DFT results

monoclinic calcium tungsten oxide (Ca₂WO₅) in P2₁/c by r2SCAN → ΔE_hull 41 meV/atom, atomization energy per atom 6.25 eV atom⁻¹, density 5.56 g/cm^3, energy of formation including the spin-orbit interaction -2.947 eV atom⁻¹